According to SevenNet-l3i5 (machine-learned potential), CsRbTiCl₆ [F4̄3m, cubic] has a volume of 31.5 Å³ per atom.